Computed values

According to DFT-HSE06, Li3NbO9Ta2 (Cmmm) has a density of 5.684 g cm⁻³, a nearest-neighbor distance averaged over all atoms of 2.014 Å, a lattice parameter a of 5.518 Å, a b lattice parameter of 16.75 Å, a c-axis length of 3.917 Å and a Li-site bond length averaged over the 12 nearest neighbours of 2.749 Å. According to DFT-r2SCAN, CaSe2Sn (P4/mmm) has a density of 4.899 g cm⁻³, a nearest-neighbor distance averaged over all atoms of 2.992 Å, a lattice parameter a of 4.236 Å, a c-axis length of 5.984 Å and a Se-site bond length averaged over the 6 nearest neighbours of 2.994 Å. According to DFT-HSE06, Se3Y2 (Fddd) has a density of 4.740 g cm⁻³, a nearest-neighbor distance averaged over all atoms of 2.846 Å, a lattice parameter a of 8.239 Å, a b lattice parameter of 11.52 Å, a c-axis length of 24.48 Å and a Se-site bond length averaged over the 4 nearest neighbours of 2.861 Å. Experimentally, Se3Y2 (Fddd) has a density of 5.13 g/cm³. According to DFT-PBEsol, LaOSe2Tl (Aem2) has a density of 7.460 g cm⁻³, a nearest-neighbor distance averaged over all atoms of 2.521 Å, a lattice parameter a of 13.36 Å, a b lattice parameter of 5.872 Å, a c-axis length of 5.872 Å and a Tl-site bond length averaged over the 6 nearest neighbours of 2.839 Å. According to DFT-PBEsol, CuP2Y (I-4m2) has a density of 5.228 g cm⁻³, a nearest-neighbor distance averaged over all atoms of 2.414 Å, a lattice parameter a of 3.836 Å, a c-axis length of 9.257 Å and a Cu-site bond length averaged over the 4 nearest neighbours of 2.262 Å. At the DFT-HSE06 level, Na3SbS2Se2 (Fmm2) shows a density of 3.370 g cm⁻³, a nearest-neighbor distance averaged over all atoms of 2.585 Å, a lattice parameter a of 9.860 Å, a b lattice parameter of 10.83 Å, a c-axis length of 7.619 Å and a Sb-site bond length averaged over the 4 nearest neighbours of 2.408 Å. According to DFT-r2SCAN, GePtS (P2_13) has a density of 9.690 g cm⁻³, a nearest-neighbor distance averaged over all atoms of 2.375 Å, a lattice parameter a of 5.901 Å and an average distance d_avg from S to the 4 nearest atoms of 2.436 Å. At the DFT-r2SCAN level, Al7Ru (P4/mmm) shows a density of 4.006 g cm⁻³, a nearest-neighbor distance averaged over all atoms of 2.714 Å, a lattice parameter a of 3.895 Å, a c-axis length of 7.921 Å and a Ru-site bond length averaged over the 12 nearest neighbours of 2.718 Å.